DFT results

When rhombohedral Mn3MoO6 [R3] (start: HSE06) is calculated with spin-polarised G0W0 from HSE06 (with r²SCAN+U's spin-orbit coupling added), the G0W0(HSE06) quasiparticle gap including SOC is 2.16 eV, the CBM spin splitting (G0W0+SOC, HSE06 starting point) is 0.15 eV and the energy of the lowest unoccupied d state above the CBM (G0W0 on HSE06, with SOC) is 0.00 eV.
We ran r2SCAN on Ga2RuO6 [C2/m] (remark: the magnetic order is undecided) and found that its magnetic moment per atom is 0.0 μB/atom.
We ran r²SCAN+U, by a search for non-collinear orders on ZrMoO4 [I41/amd] and found that its M_tot (noncollinear) is 2.00 μB per formula unit.
We ran r2SCAN on monoclinic ZrSbAs [P2/m] and found that its ρ is 6.40 g/cm³, its signed distance to the hull of all other phases (positive above) is 71 meV per atom, its atomization energy per atom is 4.52 eV per atom and its DOS(EF) is 0.35 per eV per atom.
When orthorhombic NbIn5Al [Cmcm] is calculated with r2SCAN, the ΔHf is -0.1 eV per atom.
We ran r²SCAN+rVV10 on AuVSe3 [P21/m] and found that its calculated band-gap energy is 0.0 eV.
We ran r²SCAN+U+rVV10 on Pb7Ti3O20 [Cmmm] and found that its ΔHf is -1.7 eV per atom.
When orthorhombic LaAu2InO4 [Cmcm] is calculated with r2SCAN, the ΔHf is -1.7 eV per atom.
We ran r2SCAN on rhombohedral Al3B [R-3m] and found that its ρ is 2.83 g/cm³, its signed distance to the hull of all other phases (positive above) is 43 meV per atom, its atomization energy per atom is 4.22 eV per atom and its DOS(EF) is 0.24 per eV per atom.
When hexagonal NiSn [P63/mmc] is calculated with r2SCAN, the magnetic moment per atom is 0.0 μB/atom.
When the (110) surface of zinc-blende MnN [F-43m] (no spin) is calculated with PBEsol, the E_vac − EF is 5.2 eV.
When Fe6UO12 [R-3] is calculated with r2SCAN, the ρ is 6.24 g/cm³, the signed distance to the hull of all other phases (positive above) is 99 meV per atom and the atomization energy per atom is 5.47 eV per atom.
When β-boron oxide [Cmc21] is calculated with diffusion Monte Carlo on cohesion (with LDA's fixed nodes, against r²SCAN), the DMC correction to the cohesive energy is -0.02 eV per atom.
We ran r2SCAN on Cr6B [Pmmm] and found that its calculated band-gap energy is 0.0 eV.
When orthorhombic ZnCo2HfO6 [Pna21] is calculated with r²SCAN+U, the ρ is 7.42 g/cm³.
When tetragonal Ta2ReC2 [I4/mmm] is calculated with PBEsol, the ΔHf is -0.5 eV per atom.